First-principles data

gaseous CH3N(CH3)CCH, 10 Pa in 100 Pa N2
functional: unimolecular rate theory on ωB97M(2)//PBE0-D3(BJ)
remark: the same calculation in ωB97M-V missed its lab check on main-group rates; faster routes may be missing
log10 of the upper limit to the total single-step unimolecular decomposition rate in s⁻¹ at 100 °C: -21.5
log10 of the upper limit to the total single-step unimolecular decomposition rate in s⁻¹ at 200 °C: -13.0
log10 of the upper limit to the total single-step unimolecular decomposition rate in s⁻¹ at 300 °C: -7.4
log10 of the upper limit to the total single-step unimolecular decomposition rate in s⁻¹ at 400 °C: -3.6
temperature at which the upper bound on the total single-step unimolecular decomposition rate constant reaches 0.01 s⁻¹: 455 °C

amorphous Zn2SiO4 network, reaction Si-O + HF → Si-F + H-O of one molecule with one Si-O bond, single typical site, bond length 1.63 Å, target Si coordination: 4 O, leaving O coordination: 1 Si and 2 Zn, angles to the bond at O: 122°, 129°
functional: r²SCAN+rVV10
remark: barely checked against measurements; a learned potential made the glass; other bonds change too; probably about 0.2 eV too low, to judge by coupled cluster on molecules; the search is unsure in glasses with a metal; a higher saddle may lie on the way
ETS (vs. free gas + empty glass): 1.25 eV

N vacancy close to the Si(001)/Si4O5N2 interface, Si side of interface 1, 0.6 Å in, site bound to 3 Si
functional: HSE06 hybrid DFT
remark: one site in one model; the carrier is trapped on other atoms nearby; this method missed its lab check
A_iso(29Si) of the atom with the highest spin population, q = 0: -214.9 MHz

amorphous In-Zn oxide (In:Zn = 1:1), O atom (bonded to 3 In; 2.67 Å from the defect) at interstitial H (charge +1; as a hydroxyl; nearest metals Zn at 2.4 Å, Zn at 2.6 Å, In at 2.6 Å, In at 2.8 Å and In at 3.0 Å)
functional: LAK on r²SCAN geometries
remark: such values missed their lab check; a learned potential made the glass
¹⁷O C_Q: 4.82 MHz

Y-substituted rutile TiO2 with interstitial lithium (8-f.u. supercell, 1 Y_Ti, 1 Li_i), lowest-energy arrangement identified, unstressed, P1, a ≤ b in the ideal rutile setting, single-domain constant-strain response at 0 K
functional: GGA-PBEsol
remark: the same calculation in r2SCAN+rVV10 missed its lab check; the cell is polar, so this may be a frozen ferroelectric's response; undoped rutile TiO2 comes out much too soft
lowest principal value of the static dielectric constant κ: 19.4
intermediate principal component of the diagonalized static dielectric tensor: 66.8
static dielectric constant κ along the highest-permittivity principal axis: 73.4

gaseous SiF4(NH3), name: amminetetrafluorosilicon
functional: ωB97M-V//ωB97X-D3(BJ)
remark: not checked against measurements
adiabatic ionization potential (cation consists of loosely bound fragments): 10.11 eV

the reaction SiH3SiH2SiH2* → SiH2SiH2* + SiH3* on Si-terminated NbSi2(10-12)
functional: r²SCAN+rVV10//rev-vdW-DF2
remark: the same calculation in rev-vdW-DF2 missed its lab check
forward activation barrier from the adsorbed reactant: 0.27 eV

carbon (space group P63/mmc), graphite-type structure, uniaxial tension along [10-10], all other stress components relaxed
functional: r²SCAN+rVV10
true stress at 1% tensile strain: 10.5 GPa
true stress at 2.5% tensile strain: 25.4 GPa
true stress at 5% tensile strain: 47.7 GPa
true stress at 7.5% tensile strain: 66.7 GPa
true stress at 10% tensile strain: 82.1 GPa
true stress at 12.5% tensile strain: 93.9 GPa

reaction TiF3⁺(g) → TiF2⁺(g) + F(g)
functional: ωB97M-V//ωB97X-D3(BJ)
remark: not checked against measurements
energy change on dissociation at 0 K: 4.67 eV

amorphous In-Ga-Zn-O (In:Ga:Zn = 2:1:2), O atom (neighbours In at 2.09 Å (which has 5 O), In at 2.15 Å (6 O), In at 2.24 Å (6 O)), defect-free, melt-quenched sample 3, broadened by 1 eV, energy scale aligned to the experimental peak of ZnO
functional: r²SCAN with a full core hole
remark: such values missed their lab check; a learned potential made the glass
X-ray absorption onset E_onset at the O K edge (0.25 Mb criterion): 531.11 eV
center of gravity of the O K-edge absorption from 528 to 548 eV: 537.92 eV
O K-edge NEXAFS peak position (1st of 2): 533.3 eV
O K-edge XAS peak position (peak 2 of 2): 536.9 eV

bilayer of α-In2Se3-type In2S3 (fourfold side up) on α-In2Se3-type In2S3 (fourfold side down) in AbBcA BcAaB stacking, stacking order: bottom → top, anions: uppercase
functional: optB86b-vdW
remark: not checked against measurements
absolute VBM position (referenced to the vacuum above): -5.582 eV
energy of the conduction band bottom with the top-side vacuum level set to zero: -4.667 eV

the gas-phase dissociation PdCl2(PMe3)⁻ → PdCl(PMe3) + Cl⁻
functional: ωB97M-V//ωB97X-D3(BJ)
remark: not checked against measurements
energy change on dissociation at 0 K: 1.66 eV